Calculated properties

TASK predicts that an O vacancy with added F near the interface of SiO<sub>2</sub> on the polar faces of GaN (1.2 Å into the amorphous SiO2 from interface 1, the Ga face, (0001), of GaN against SiO2) (remark: one site in one model; includes a wider rearrangement of the stack; the same calculation in HSE06 missed its lab check) has a +1/-1 CTL relative to the GaN VBM of 2.42 eV. HSE06 predicts that Ge on Ga's site with added H near the interface of Al2O3 on GaN(0001) (3.5 Å into the GaN from interface 1, the Ga face, (0001), of GaN against Al2O3) (remark: one site in one model; one charge is only metastable; the passivant doesn't stay bonded at the defect; its depth differs with its charge; this method missed its lab check) has a +2/+1 CTL relative to the GaN VBM of 4.38 eV. HISS gives an N vacancy near the interface of Si3N4 on GaN(1-100) (3.5 Å into the amorphous Si3N4 from interface 2, at a site bonded to 3 Si) (remark: one site in one model; the defect moves or rebonds away from this site; the same calculation in HSE06 missed its lab check) a +1/-1 CTL relative to the GaN VBM of 3.65 eV. HISS predicts that a near-interface V_Ga at Al<sub>2</sub>SiO<sub>5</sub>/GaN(0001) (4.1 Å into the GaN from interface 2, the N face, (000-1), of GaN against Al2SiO5, at a site bonded to 4 N) (remark: one site in one model; a nearby site is lower; a lower state of another sort isn't counted; the same calculation in HSE06 missed its lab check) has a -2/-3 CTL relative to the GaN VBM of 2.73 eV.